According to r2SCAN+D3(BJ), TiSn2Pt2Se10 (No. 12) (P = 6 GPa) has an a-axis length of 32.05 Å, a cell parameter along the b axis of 3.683 Å, a cell parameter along the c axis of 5.327 Å, a density of 7.739 g/cm³, an average nearest-neighbour interatomic distance of 2.530 Å and a shortest Ti–neighbor distance in the first coordination shell of 2.547 Å.
According to SevenNet-l3i5 (machine-learned potential), GeBi2Se2Te2 (No. 166) (remark: doubtful: it relaxed to a cell whose proportions differ from the given one's by over 8%; without LO-TO splitting) has a highest-frequency Γ mode without LO–TO splitting of 163 1/cm.